| formula | space group | system | functional | surface formation energy [J m-2] |
|---|---|---|---|---|
| Cl4Na2Ti(011) slab | Pbam | outermost layer NaCl, subsurface Cl | r2SCAN+U | 0.37 |